First-principles data

tetragonal TlBi₂O₆ (101) surface in P4₂/mnm; r2SCAN meta-GGA; surface energy: 0.74 J/m2